{"formula": "ZrNbGe", "sg": "P4/nmm", "xc": "DFT (r2SCAN)", "ρ [g/cm³]": 7.60, "atomisation energy per atom [eV/atom]": 6.10, "DOS at EF [per eV per atom]": 0.41}
{"formula": "TmNi4In", "sg": "F-43m", "xc": "DFT-PBE", "ρ [g/cm³]": 9.96, "energy relative to competing phases [meV/atom]": -46, "DOS at EF [per eV per atom]": 0.81}
{"formula": "tetragonal KMn₂AsTe", "sg": "I4mm", "xc": "r2SCAN+rVV10", "ρ [g/cm³]": 4.51, "atomisation energy per atom [eV/atom]": 3.43}
{"formula": "rhombohedral FeVMoO₇", "sg": "R3", "xc": "r2SCAN+U", "ρ [g/cm³]": 3.00, "energy relative to competing phases [meV/atom]": 7}
{"formula": "cubic Mo₃Ir", "sg": "Pm-3n", "xc": "DFT (r2SCAN)", "ρ [g/cm³]": 13.01, "energy relative to competing phases [meV/atom]": 75, "atomisation energy per atom [eV/atom]": 6.10, "DOS at EF [per eV per atom]": 1.10}
{"formula": "CdI2-type VCl2", "sg": "P-3m1", "xc": "r2SCAN+U+rVV10", "ρ [g/cm³]": 3.13, "energy relative to competing phases [meV/atom]": -226, "measured": "density = 3.09 g/cm³ (hexagonal)"}
{"formula": "hexagonal Hg₃AsS₄Cl", "sg": "P6₃mc", "xc": "DFT-PBE", "ρ [g/cm³]": 5.65, "energy relative to competing phases [meV/atom]": 7, "atomisation energy per atom [eV/atom]": 2.16}
{"formula": "monoclinic Na₂WCl₆", "sg": "P2₁/c", "xc": "r2SCAN+rVV10", "ρ [g/cm³]": 3.51, "energy relative to competing phases [meV/atom]": 10, "atomisation energy per atom [eV/atom]": 3.62}